We ran r2SCAN on SrAl2Sn2 (space group I4/mmm) and found that its quadrupole coupling size (Al) is 0.263 MHz, its highest NQR line (Al) is 0.079 MHz, its field gradient Vzz (Sn) is 6.13 ×10²¹ V/m² and its field gradient's asymmetry (Sn) is 0.00.
We ran r2SCAN on Ag5Au5Zn2 (space group C2/m) and found that its nearest neighbours (Au–Zn) is 2.70 Å, its nearest neighbours (Ag–Ag) is 2.80 Å and its nearest neighbours (Au–Au) is 2.85 Å.
When silver copper selenide (space group Cm) is calculated with r2SCAN+rVV10, the mean Bader charge (Ag) is 0.22 e, the mean Bader charge (Cu) is 0.29 e and the mean Bader charge (Se) is -0.52 e.
When C2H8ClN5O (space group P-1) is calculated with r2SCAN+rVV10, the elastic constant (C24) is -0.8 GPa, the elastic constant (C25) is -1.3 GPa, the elastic constant (C26) is 1.0 GPa, the elastic constant (C34) is 0.2 GPa, the elastic constant (C35) is 3.0 GPa and the elastic constant (C36) is 1.5 GPa.
We ran r2SCAN on AgCu2TiS4 (space group I-42m) and found that its resistivity times mean free path along worst axis is 37.9 ×10⁻¹⁶ Ω m² and its spin polarisation of current is -59 %.
When CaMgPb (space group Pnma) is calculated with r2SCAN, the field gradient Vzz (Ca) is 0.82 ×10²¹ V/m², the field gradient's asymmetry (Ca) is 0.25, the quadrupole coupling size (Ca) is 0.813 MHz, the highest NQR line (Ca) is 0.173 MHz, the field gradient Vzz (Mg) is 0.42 ×10²¹ V/m² and the field gradient's asymmetry (Mg) is 0.58.
We ran r2SCAN on Fe5Zn2Ga (space group I4/mmm) and found that its colour CIELAB (L*) is 81, its colour CIELAB (a*) is 1, its colour CIELAB (b*) is 4 and its colour CIELAB (C*) is 4.
We ran r2SCAN on Zr2AuZn6 (space group P-3m1) and found that its colour CIELAB (L*) is 78, its colour CIELAB (a*) is 3, its colour CIELAB (b*) is 3 and its colour CIELAB (C*) is 4.